First-principles data

Calculations on KLa$_{12}$Sn$_{2}$MoO$_{24}$ in No. 148 with r2SCAN meta-GGA yield a bulk elastic modulus of 117 GPa.

Calculations on the (10$\bar{1}$0) surface of ZrWGe$_{4}$ in No. 181 with r2SCAN meta-GGA yield a γ$_{surf}$ of 1.31 J/m^2.

With r2SCAN meta-GGA, we obtain for Sc2Ti8C9 in C2/m a shear modulus of 151 GPa and an E of 365 GPa.

Calculations on Cs$_{4}$PdTe$_{2}$Br$_{2}$ in No. 65 with DD-r2SCANH with spin-orbit coupling yield a calculated band gap of 1.58 eV.